Calculated properties

cadmium zinc sulfide CdZn₃S₄ [#156], biaxial ε∥ = +1.5%, (0001) plane
functional: PBEsol
hole mass (harmonic mean over directions): 0.529 m_e
energy relative to the unstrained cell: 3.367 meV/atom
mean in-plane stress, positive in tension: 1.916 GPa